MnCo2Ge (P4/mmm), neutral manganese vacancy defect, 32-atom host supercell, chemical potentials taken from the elemental phases by GGA-PBEsol => formation energy 1.86 eV
Mg6Y2Zr (P6/mmm), neutral hydrogen at an interstitial site, 27-atom host supercell, chemical potentials taken from the elemental phases by HSE06 (remark: doubtful: it includes the strain energy of another functional's geometry) => formation energy -0.67 eV
Ca6HfS8 (Fm-3m), neutral sulfur vacancy defect (6-fold site), 30-atom host supercell, chemical potentials taken from the elemental phases by LDA (remark: doubtful: it includes the strain energy of another functional's geometry) => formation energy 5.11 eV
In4HgTe3 (P2/c), neutral Hg-on-In antisite (next to 2 Hg and 4 Te), 32-atom cell, from the pure elements by r²SCAN => formation energy 0.30 eV
ZrTiCSe (P63mc), neutral titanium-on-zirconium antisite, 32-atom host supercell, chemical potentials taken from the elemental phases by GGA-PBEsol => formation energy 0.40 eV
Ru3PtNi3Ge4 (P3m1), neutral platinum-on-nickel antisite (site 2 of 3), 33-atom host supercell, chemical potentials taken from the elemental phases by HSE06 (remark: doubtful: it includes the strain energy of another functional's geometry) => formation energy -0.01 eV
PdPtSb2 (P-3m1), neutral H interstitial, 36-atom cell, from the pure elements by PET-OMAD-S (machine-learned potential) => formation energy 0.85 eV
YSc2Zn (P4/mmm), neutral boron at an interstitial site, 32-atom host supercell, chemical potentials taken from the elemental phases by OFR2 (remark: doubtful: it includes the strain energy of another functional's geometry) => formation energy -0.16 eV
Sn3GeSi2N8 (R3m), neutral Sn-on-Si antisite (4-fold site), 28-atom cell, from the pure elements by GGA-PBEsol => formation energy 2.14 eV
Ga2AlB2As5 (R3m), neutral arsenic vacancy defect (next to 4 B), 30-atom host supercell, chemical potentials taken from the elemental phases by r²SCAN => formation energy 4.14 eV
ruthenium metal (Ru) (R-3m), neutral vacancy (site 1 of 2), 36-atom host supercell, chemical potentials taken from the elemental phases by r2SCAN+D3(BJ)-ATM+SOC (remark: doubtful: it includes the strain energy of another functional's geometry) => formation energy 2.62 eV
ZrTi3CrC5 (R3m), neutral C vacancy (site 5 of 5), 40-atom cell, from the pure elements by r²SCAN => formation energy -1.11 eV
Sn5GeSi4 (Cm), neutral germanium-on-silicon antisite (next to 4 Sn), 30-atom host supercell, chemical potentials taken from the elemental phases by GGA-PBEsol => formation energy -0.21 eV
CdSnSe2 (P-1), neutral cadmium vacancy defect (site 1 of 2), 24-atom host supercell, chemical potentials taken from the elemental phases by PBEsol+D3(BJ) (remark: doubtful: it includes the strain energy of another functional's geometry) => formation energy 1.25 eV
Zr4VCN4 (P1), neutral Zr vacancy (site 1 of 4), 30-atom cell, from the pure elements by PET-OMat-S (machine-learned potential) => formation energy 3.30 eV
YPtAu2 (I-4m2), neutral platinum vacancy defect, 36-atom host supercell, chemical potentials taken from the elemental phases by GGA-PBEsol => formation energy 1.46 eV
SiGe (P21/m), neutral germanium-on-silicon antisite (next to 3 Ge and 1 Si), Ge-rich limit, 48-atom supercell by GGA-PBEsol => formation energy 0.01 eV
Cs4BeP2 (R-3m), neutral cesium vacancy defect (16-fold site), 28-atom host supercell, chemical potentials taken from the elemental phases by mBEEF (remark: doubtful) => formation energy 1.52 eV
LaCoGa6 (P4/mmm), neutral Ga-on-La antisite, 32-atom cell, from the pure elements by r2SCAN+rVV10 (remark: doubtful: the cell's symmetry or starting geometry may have kept it from a lower structure) => formation energy 4.33 eV
Ag2SnSbTe4 (P2/m), neutral silver vacancy defect (site 1 of 2), 32-atom host supercell, chemical potentials taken from the elemental phases by r²SCAN => formation energy 0.08 eV
Zr2Sn (I4/mcm), neutral B interstitial, 24-atom cell, Zr-rich by HSE06 (remark: doubtful: it includes the strain energy of another functional's geometry) => formation energy 1.10 eV
CaPtGe (P31m), neutral platinum interstitial, 27-atom host supercell, chemical potentials taken from the elemental phases by r2SCAN+SOC => formation energy 1.00 eV
In5GaAs2Sb4 (Pm), neutral As-on-Sb antisite (site 1 of 4), 24-atom cell, from the pure elements by GGA-PBEsol => formation energy -0.01 eV
Cd6SeTe5 (P1), neutral tellurium vacancy defect (site 4 of 5), 24-atom host supercell, chemical potentials taken from the elemental phases by GGA-PBEsol => formation energy 2.42 eV